DFT results

According to r²SCAN molecular dynamics, the recoil ejection of CuCl from the surface of clean Cu(111) + 4.6 Cl/nm² (kick along the outward normal to the group CuCl as a whole with ligands that it shared with its neighbours, which has 9 Cu-Cu and 2 Cl-Cu bonds to the surface and whose Cu lies 1.82 Å below the highest atom, 0.66 nm² cell at 0 K, one trajectory after a recoil of 5.135 eV) has a sphere-integrated magnetic moment on the CuCl fragment after 16.71 fs of 0.00 Bohr magnetons, a sphere-integrated magnetic moment on the CuCl fragment after 34.4 fs of 0.00 Bohr magnetons, a sphere-integrated magnetic moment on the CuCl fragment after 56.17 fs of 0.00 Bohr magnetons, a sphere-integrated magnetic moment on the CuCl fragment after 79.01 fs of 0.00 Bohr magnetons, a sphere-integrated magnetic moment on the CuCl fragment after 106.93 fs of 0.00 Bohr magnetons and a sphere-integrated magnetic moment on the CuCl fragment after 142.66 fs of 0.00 Bohr magnetons.